First-principles data

We ran r2SCAN on HSE06 geometries on substitutional Y on the Al site complexed with substitutional Ti on the Al site in w-AlN (charge -1, spin 1, about Cs symmetry, nucleus: Ti with 5 N at 2.04 to 2.69 Å, part of the defect and with the most spin) (remark: not checked against measurements) and found that its quadrupole coupling constant eQV_zz/h for titanium-47 is 8.35 MHz. We ran PBEsol on HSE06 geometries on substitutional Co on the Ti site in tetragonal SrTiO3 (charge -1, spin 2, about C1 symmetry, nucleus: Ti with 6 O at 1.87 to 2.06 Å, 3.88 Å from the atom with the most spin) (remark: not checked against measurements; the ground state is unsure; some of the distortion may be the host's own; the sign means little, as η is near 1) and found that its quadrupole coupling constant eQV_zz/h for titanium-47 is -4.67 MHz. We ran DFT-HSE06 on a Si vacancy complexed with substitutional Ti on the Hf site in zircon-type HfSiO4 (charge -1, spin 1/2, about C2v symmetry, nucleus: Ti with 6 O at 1.75 to 2.37 Å, part of the defect, 3.43 Å from the atom with the most spin) (remark: not checked against measurements) and found that its quadrupole coupling constant eQV_zz/h for titanium-47 is -21.8 MHz and its asymmetry parameter η is 0.41. We ran PBEsol on HSE06 geometries on substitutional Rh on the Ti site in rutile TiO2 (space group P4_2/mnm) (charge +1, spin 1, about Cs symmetry, nucleus: Ti with 6 O at 1.92 to 2.04 Å, 2.99 Å from the atom with the most spin, mean of 2 alike) (remark: not checked against measurements) and found that its quadrupole coupling constant eQV_zz/h for titanium-47 is -19.8 MHz. When S on O's site next to Ti on Hf's site in monoclinic HfO2 (space group P21/c) (charge -2, spin 1, on the O site with 3 Hf at a mean 2.08 Å, about C1 symmetry, nucleus: Ti with 6 O at 2.16 to 2.31 Å and 1 S at 2.33 Å, part of the defect and with the most spin) is calculated with DFT-HSE06 (remark: not checked against measurements), the quadrupole coupling constant eQV_zz/h for titanium-47 is -35.0 MHz and the asymmetry parameter η is 0.17. When substitutional Ti on the Si site complexed with substitutional Be on the Si site in 4H-SiC (space group P6_3mc) (4H polytype, charge -1, spin 1/2, on the hexagonal site of Si and the quasi-cubic site of Si, about C1 symmetry, nucleus: Ti with 4 C at 1.95 to 2.06 Å, part of the defect, 4.42 Å from the atom with the most spin) is calculated with DD-PBE0 on HSE06 geometries (remark: not checked against measurements), the quadrupole coupling constant eQV_zz/h for titanium-47 is 22.3 MHz. We ran r2SCAN on HSE06 geometries on substitutional Ti on the Y site in cubic Y2O3 (charge 0, spin 1/2, on the Y site with 6 O at a mean 2.28 Å, about S6 symmetry, nucleus: Ti with 6 O at 2.14 to 2.16 Å, part of the defect and with the most spin) (remark: not checked against measurements) and found that its quadrupole coupling constant eQV_zz/h for titanium-47 is -24.9 MHz.